clean InN(0001) with a 2×2 In-adatom reconstruction, neutral Sn atom on In's site, 1.30 nm² supercell by r²SCAN+rVV10 (remark: its electronic state is in doubt; the polar slab has an unscreened field) -> mean length of the Sn atom's bonds to the host (in the top atomic layer (a threefold site)) 2.21 Å